formula & system & functional & remark & E(heaped or upright) − E(flat-lying) [eV] \\
\hline
a 4-atom Ir cluster on α-cristobalite SiO2(101) with 2.4 OSiMe3 and 2.4 OH per nm² & unreacted with the surface & rev-vdW-DF2 & the same calculation in r2SCAN+rVV10 missed its lab check; may include a change of the surface itself; an atom lies within the surface; rests on an intact structure that is metastable against reacting with the surface; the flat form isn't level & 0.26 \\